Calculated properties

* cubic PdInSb (F-43m): r²SCAN enthalpy of formation -0.40 eV atom⁻¹
* FeGa (Pm-3m), no spin: r²SCAN enthalpy of formation 0.23 eV atom⁻¹
* Cu2CdSiSeS3 (Cm): r2SCAN+rVV10 enthalpy of formation -0.59 eV atom⁻¹
* hexagonal La23PtAl72 (P-6m2): r²SCAN enthalpy of formation -0.44 eV atom⁻¹
* Mg4In2N (I41/amd): r²SCAN enthalpy of formation -0.41 eV atom⁻¹
* tetragonal AuSn3Se2 (I4/mmm): r²SCAN enthalpy of formation -0.30 eV atom⁻¹
* hexagonal MgNb2B6 (P6/mmm): r²SCAN enthalpy of formation -0.60 eV atom⁻¹
* tetragonal MgTlAs (P4/nmm): optB86b-vdW enthalpy of formation -0.35 eV atom⁻¹
* rhombohedral NbMo31O48 (R3): r2SCAN+U enthalpy of formation -1.93 eV atom⁻¹
* hexagonal Na6ZnS4 (P63mc): r2SCAN+rVV10 enthalpy of formation -1.25 eV atom⁻¹
* cubic Sn15IrTe16 (Im-3m): r2SCAN+rVV10 enthalpy of formation -0.22 eV atom⁻¹
* tetragonal NdCo2As2 (I4/mmm): r²SCAN enthalpy of formation -0.73 eV atom⁻¹
* orthorhombic Ta3S2 (Aem2): r²SCAN enthalpy of formation -0.88 eV atom⁻¹
* monoclinic Y5Te2 (C2/c): r²SCAN enthalpy of formation -0.81 eV atom⁻¹
* monoclinic silver orthovanadate (Ag3VO4) (C2/c): r²SCAN enthalpy of formation -1.27 eV atom⁻¹
* triclinic Bi11In20MoSe48 (P1): r2SCAN+rVV10 enthalpy of formation -0.49 eV atom⁻¹
* AgCd2AlSe2S2 (Cm): r2SCAN+rVV10 enthalpy of formation -0.71 eV atom⁻¹
* trigonal Mg4NiO4(OH)2 (P-3): r2SCAN+U+rVV10 enthalpy of formation -2.32 eV atom⁻¹
* triclinic Mg8Cd8Te8Se7S (P1): HSEsol enthalpy of formation -0.92 eV atom⁻¹
* tetragonal ScNbSb (I4/mmm): r2SCAN+rVV10 enthalpy of formation -0.73 eV atom⁻¹
* orthorhombic BaZrTe3 (Pnma): r2SCAN+rVV10 enthalpy of formation -1.48 eV atom⁻¹
* B19 MoIr: LDA enthalpy of formation -0.36 eV atom⁻¹
* monoclinic Bi7SnRu16O48 (Cm): r²SCAN enthalpy of formation -1.17 eV atom⁻¹
* orthorhombic BaAg3Cd2 (Cmmm): r²SCAN enthalpy of formation -0.23 eV atom⁻¹